DFT results

| Crystal | System | Theory | Remark | E_rem, lowest value among the sites found, any ligands sourced from the surface [eV] |
|---|---|---|---|---|
| InP(110) slab, initially bare, with Cl surface coverage of 2.7 atoms per square nanometre | removal of one surface atom as PCl3(g), 1.47 nm² cell | r2SCAN+rVV10 | not checked against measurements; a rebuilt layer, which a real surface needn't reach; an upper bound | 4.62 |